Computed values

a-HfO2 with an OH site density of 6.7 sites/nm², reaction O-H* + hexyne → O-(hexyne·H)* (hexyne = 3-hexyne), 1.19 nm² cell; r2SCAN+rVV10 (remark: one patch of a glass that a learned potential made); lower bound on the transition state's imaginary frequency: 202 cm-1; zero-point correction to the transition-state energy (relative to the separated reactants): 0.04 eV
α-cristobalite SiO2(101) with 4.9 single silanols per nm², reaction O-SiH(NMe2)2* + H2O + H2O → O-SiH(NMe2)(OH)* + HNMe2 + H2O (co-reactant's ligand exchange; following O-H* + SiH(NMe2)3 → O-SiH(NMe2)2* + HNMe2; the grafted Si is bonded to one O of the surface), 1.63 nm² cell; r2SCAN+rVV10; lower bound on the transition state's imaginary frequency: 68 cm-1
Cl-Si(100) surface (2×1, 1 Cl on each dimer atom), etch step (*Si)2(*SiCl)SiCl + CF2(g) → (*Si)(*SiCl)SiCl-CF2-*Si (CF2 inserting into the Si-Si back bond), 1.18 nm² cell; r2SCAN+rVV10 (remark: so low a frequency is only rough); lower bound on the transition state's imaginary frequency: 89 cm-1
clean GaAs(110), reaction Zn (adatom) + Ga (top layer) → Zn (top layer) + Ga (adatom) (an adatom's exchange into the top layer), 1.35 nm² cell; r2SCAN+rVV10; lower bound on the transition state's imaginary frequency: 41 cm-1
O-terminated TiN(111) with 1 ML O on the sites of the next N layer and H on 1/3 of the O atoms, reaction O-H* + hexyne → O-(hexyne·H)* (hexyne = 3-hexyne), 0.93 nm² cell; r2SCAN+rVV10 (remark: its electronic state is in doubt); lower bound on the transition state's imaginary frequency: 164 cm-1; zero-point correction to the transition-state energy (relative to the separated reactants): -0.10 eV
Si0.5Ge0.5(100) (2×1) reconstruction with one H on each atom of the dimers, etch step (*Ge)2(*SiH)Ge(OH) + H2O(g) + H2O(g) → (*Ge)2Ge(OH)2 + *SiH2 + H2O(g) (H2O breaking the Ge-Si dimer bond, with a second H2O as the proton's relay), 1.22 nm² cell; r2SCAN+rVV10 (remark: one random arrangement of the alloy; the saddle covers only part of the step); lower bound on the transition state's imaginary frequency: 239 cm-1
clean rutile SnO2(110) surface, etch step Cl2(g) → Cl (on 1 O) + Cl (on 1 Sn) (Cl2 breaking its Cl-Cl bond), 1.29 nm² cell; r2SCAN+rVV10 (remark: sensitive to the slab's thickness; so low a frequency is only rough); lower bound on the transition state's imaginary frequency: 81 cm-1
a-Al2O3 with an OH site density of 7.2 sites/nm², reaction C6H13S* + H2 → HexSH + H* at a full inhibitor layer of hexanethiol (bound by HexSH + OH* → C6H13S* + H2O; 4.5 per nm²), 1.11 nm² cell; r2SCAN+rVV10 (remark: one patch of a glass that a learned potential made; the slab has a lower form); lower bound on the transition state's imaginary frequency: 646 cm-1; zero-point correction to the transition-state energy (relative to the separated reactants): 0.06 eV
H-Ge(100) surface (2×1, 1 H on each dimer atom), etch step (*Ge)2(*GeH)GeH + H2O(g) + H2O(g) → (*Ge)2(*GeH)Ge(OH) + H2(g) + H2O(g) (H2O replacing H, with a second H2O as the proton's relay), 1.28 nm² cell; r2SCAN+rVV10; lower bound on the transition state's imaginary frequency: 1139 cm-1
β-Si3N4(0001) with surface densities of 6.0 NH2/nm² and 6.0 NH/nm², etch step (*N)SiF3 + HCl(g) + H2O(g) → *NH + H2O(g) + SiClF3(g) (HCl breaking the last Si-N back bond, with H2O as the proton's relay; once the site has reacted with 2 HF; the site also has a dative bond), 1.50 nm² cell; r2SCAN+rVV10 (remark: other bonds change too; the reference surface relaxed to a lower form; the saddle covers only a later part of the step); lower bound on the transition state's imaginary frequency: 166 cm-1
hydroxylated MgO(111), with 13.1 bridging OH per nm², etch step *Mg + *OH + HCl(g) → *Mg-Cl + H2O(g) (HCl turning OH into H2O), 0.91 nm² cell; r2SCAN+rVV10 (remark: the saddle covers only a later part of the step; the saddle may be that of another motion; so low a frequency is only rough); lower bound on the transition state's imaginary frequency: 34 cm-1
clean molybdenum (110) surface, reaction C6H17N2Si* + H2O → SiMe2(NMe2)2 + OH* at a full inhibitor layer of bis(dimethylamino)dimethylsilane (bound by SiMe2(NMe2)2 → SiC6H17N2* + ½ H2; 2.0 per nm²), 1.54 nm² cell; r2SCAN+rVV10; lower bound on the transition state's imaginary frequency: 1115 cm-1; zero-point correction to the transition-state energy (relative to the separated reactants): -0.03 eV
hydroxylated monoclinic ZrO2(-111), with 4.5 bridging OH per nm², reaction C5H7O2* + H2O → Hacac + OH* at a full inhibitor layer of acetylacetone (enol) (bound by Hacac + OH* → C5H7O2* + H2O; 3.0 per nm²), 1.33 nm² cell; r2SCAN+rVV10; lower bound on the transition state's imaginary frequency: 321 cm-1; zero-point correction to the transition-state energy (relative to the separated reactants): 0.12 eV
clean (10-10) facet of GaN, etch step (*N)2(*NH)GaCl → the surface without it + GaCl(g) (GaCl leaving; once the site has reacted with 1 HCl), 0.99 nm² cell; r2SCAN+rVV10 (remark: it's only for a move to another site; the saddle covers only part of the step; the saddle may be that of another motion; so low a frequency is only rough); lower bound on the transition state's imaginary frequency: 35 cm-1
clean InAs(110), reaction Be (adatom) + In (top layer) → Be (top layer) + In (adatom) (an adatom's exchange into the top layer), 1.57 nm² cell; r2SCAN+rVV10; lower bound on the transition state's imaginary frequency: 123 cm-1
a-WO3 with 4.1 OH/nm² (W native oxide model), reaction AcOH → OAc* + H* (by O-H scission; AcOH = acetic acid), 1.46 nm² cell; r2SCAN+rVV10 (remark: an unconfirmed saddle; one patch of a glass that a learned potential made); lower bound on the transition state's imaginary frequency: 112 cm-1